| Crystal | System | Method | Remark | Result |
|---|---|---|---|---|
| Si impurity at the fcc Cu Σ9[1-10](111)/(-1-15) asymmetric tilt grain boundary | areal solute density 1/1.00 nm⁻² | RPBE | the same calculation in r2SCAN missed its lab check | min E_seg vs. substitutional solute in bulk Cu (E_seg < 0: segregation favored) -0.21 eV |
| calcium at the coincidence-lattice interface of copper (111) with the (0001) face of β-phase Si3N4 | one solute per 0.50 nm² of interface, lattice-matched at 9:1 surface cells with a 0° twist, mismatch strain of -0.3% and -0.3% taken up by Si3N4 | RPBE | not checked against measurements; an idealized interface, with no sites tried inside the Si3N4 | min E_seg vs. substitutional solute in bulk Cu (E_seg < 0: segregation favored) -2.21 eV |
| tungsten segregated at the Cu(111)∥Ru(0001) coincidence interface | most open Cu site substituted, 1 solute/0.72 nm², supercell of 13:12 surface cells, relative rotation 16.1°, strain in Ru -2.7% and -2.7% | r2SCAN meta-GGA | not checked against measurements; an idealized interface, with no sites tried inside the Ru | segregation energy ΔE_seg from a bulk Cu substitutional site (negative if bound) -1.23 eV |